First-principles data

* Ge2 S3 Te1 (I-4, no. 82): r²SCAN shear modulus 14 GPa, elastic modulus 35 GPa
* O10 Th2 U1 Y2 (R-3m, no. 166): r²SCAN shear modulus 85 GPa, elastic modulus 222 GPa
* NaBa6Nb(BO3)6 (R-3): r²SCAN+rVV10 shear modulus 36 GPa, elastic modulus 92 GPa
* MnAlSi (I4mm): r²SCAN shear modulus 154 GPa, elastic modulus 363 GPa
* Ca8 I1 O2 Sb5 (I422, no. 97): r²SCAN shear modulus 23 GPa, elastic modulus 56 GPa
* Pd1 Se1 Te1 (P3m1, no. 156): r²SCAN+rVV10 shear modulus 25 GPa, elastic modulus 67 GPa
* La2 N1 S1 (R-3m, no. 166): r²SCAN shear modulus 51 GPa, elastic modulus 132 GPa
* Al4 Co3 Fe1 (Im-3m, no. 229): r²SCAN shear modulus 147 GPa, elastic modulus 354 GPa
* Mg3 N7 Zr4 (R3m, no. 160): r²SCAN shear modulus 77 GPa, elastic modulus 202 GPa
* Ca1 I4 Sr1 (P2/c, no. 13): r²SCAN+rVV10 shear modulus 7 GPa, elastic modulus 19 GPa
* As12 Ga11 Tl1 (P3m1, no. 156): r²SCAN shear modulus 44 GPa, elastic modulus 110 GPa
* As2 Mg5 Te4 Zn2 (P-3m1, no. 164): r²SCAN+rVV10 shear modulus 29 GPa, elastic modulus 75 GPa
* half-Heusler ScNiSb (F-43m, no. 216): r²SCAN shear modulus 74 GPa, elastic modulus 183 GPa
* Ca3Ag2Sn2P4 (P-3m1): r²SCAN+rVV10 shear modulus 21 GPa, elastic modulus 56 GPa
* Ca3LaFe8As8 (P222): r²SCAN shear modulus 24 GPa, elastic modulus 65 GPa
* Al3 V1 Zr2 (P63/mmc, no. 194): r²SCAN shear modulus 91 GPa, elastic modulus 217 GPa
* B2 O6 W1 (Pmn21, no. 31): r²SCAN shear modulus 27 GPa, elastic modulus 59 GPa
* Ge1 Ir1 Ti1 (Pnma, no. 62): r²SCAN shear modulus 82 GPa, elastic modulus 216 GPa
* F5 Ga1 V1 (C2/c, no. 15): r²SCAN+U shear modulus 42 GPa, elastic modulus 105 GPa
* Li1 Mo6 Na3 Se8 (P1, no. 1): r²SCAN shear modulus 25 GPa, elastic modulus 63 GPa
* Sc2SbSe (Pnma): r²SCAN shear modulus 47 GPa, elastic modulus 117 GPa
* Al1 Cs3 Cu2 Mo4 O16 (I-42d, no. 122): r²SCAN+U shear modulus 13 GPa, elastic modulus 34 GPa
* Cs2 I1 N3 (I4/mmm, no. 139): r²SCAN+rVV10 shear modulus 10 GPa, elastic modulus 25 GPa
* Cu1 O6 V1 W1 (R3, no. 146): r²SCAN+U shear modulus 25 GPa, elastic modulus 69 GPa